With mBEEF, we obtain for BeZn3TeS3 [R3m, no. 160] a median energy of the optical transitions of 6.497 eV.
Calculations on ZnO [F-43m] with DFT (PBEsol) (remark: doubtful) yield a median energy of the optical transitions of 4.831 eV.
Calculations on CsYbF3 [Pm-3m, no. 221] with HSE06+BSE yield a median energy of the optical transitions of 13.40 eV.
Calculations on BaZrF6 [Fm-3m] (-1.5% biaxial strain in the (110) plane) with HSE06+BSE yield a median energy of the optical transitions of 9.908 eV.
Calculations on ZnGa2S2TeSe [P1] (+1.6% uniaxial strain along [001]) with HSE06+BSE yield a median energy of the optical transitions of 5.108 eV.
With DFT (PBEsol), we obtain for Mg2CdO3 [P2/m, no. 10] a median energy of the optical transitions of 8.175 eV.
With HSEsol, we obtain for β-tin monosulfide (+1.6% axial strain along [010] at fixed cross-section) a median energy of the optical transitions of 3.066 eV.
With DFT (r2SCAN), we obtain for SrCrO4 (strontium chromate) [Pnma, no. 62] a median energy of the optical transitions of 6.130 eV.